First-principles data

| crystal | symmetry | functional | energy of formation [eV/atom] |
|---|---|---|---|
| TmAG (Al5Tm3O12) | - | HSE06+D3 | -3.54 |
| Y3GePo2 | No. 164 | r2SCAN meta-GGA | -1.24 |
| TcTl2Cl6 | No. 225 | r2SCAN meta-GGA | -1.19 |
| Ru3MnTi4 | No. 123 | r2SCAN meta-GGA | -0.66 |